DFT results

compound  system  theory  remark  result
the reaction MoO2(acac)2* → MoO(acac)2* + O* on Mo(321)  acac: acetylacetonate  rev-vdW-DF2  this method missed its lab check; the barrier may be far too high, as the path may not begin at the reactant's lowest pose  activation energy from the adsorbed reactant 0.73 eV; transition-state energy referenced to the vapour-phase reactant -6.44 eV
reaction Rh(EtCp)(cod)* → Rh(EtCp)* + cod* on Rh(211) precovered with 7.9 NH per nm²  1.78 nm² cell, cod: 1,5-cyclooctadiene  r2SCAN+rVV10//rev-vdW-DF2  the same calculation in rev-vdW-DF2 missed its lab check on clean surfaces' barriers; the energy of spin polarization is rev-vdW-DF2's; DFT didn't follow the whole path; the slab's lower magnetic state isn't used  activation energy from the adsorbed reactant 1.84 eV; transition-state energy referenced to the vapour-phase reactant 0.58 eV
Ir(hfac)(CO)2* → Ir(CF3C(O)CC(CF3)O)(CO)2* + H* on Ir(111) + 5.0 O/nm²  1.61 nm² cell, hfac: hexafluoroacetylacetonate  RPBE//rev-vdW-DF2  the barrier may be far too high, as the path may not begin at the reactant's lowest pose  activation energy from the adsorbed reactant 2.06 eV; transition-state energy referenced to the vapour-phase reactant 1.88 eV; ΔΔE_TS (covered − clean, each vs. gas phase) 0.95 eV
reaction Ru(C6H6)(chd)* → Ru(cyclo[CH2CHCHCHCHCH])(C6H6)* + H* on Ru(10-15) precovered with 5.9 O per nm²  1.69 nm² cell, chd: 1,3-cyclohexadiene  rev-vdW-DF2  this method missed its lab check on clean surfaces' barriers; the layer rearranges into a higher form than its reference, and a lower one may exist; an adsorbate's ring lies on the surface, and has nearly left its metal; the barrier may be far too high, as the path may not begin at the reactant's lowest pose; the search may have missed a lower arrangement of the layer; the barrier may be too low, as DFT didn't follow the whole path  activation energy from the adsorbed reactant 0.57 eV
reaction Cu(hfac)(cod)* → Cu(cod)* + hfac* on Al-terminated θ-CuAl2(001) precovered with 15.9 Al per nm²  1.83 nm² cell, cod: 1,5-cyclooctadiene, hfac: hexafluoroacetylacetonate  optB88-vdW//rev-vdW-DF2  the same calculation in rev-vdW-DF2 missed its lab check on clean surfaces' barriers; the surface itself rearranges; the saddle has no imaginary mode on a rigid slab  activation energy from the adsorbed reactant 0.20 eV
cleavage of hydrogen from surface-bound CH3C(CH3)NC(CH3)NCH(CH2)CH2, with CH3C(CH2)NC(CH3)NCH(CH2)CH2 and H both staying adsorbed, on NiAl(100) terminated by aluminum  -  r2SCAN+rVV10//rev-vdW-DF2  the same calculation in rev-vdW-DF2 missed its lab check  activation energy from the adsorbed reactant 1.32 eV